crystal & space group & method & calculated band gap [eV] \\
\hline
BrHeLi & P6₃mc, no. 186 & DFT-HSE06 & 7.5 \\
KCa2Tl & Fm-3m & DFT-HSE06 & 0.5 \\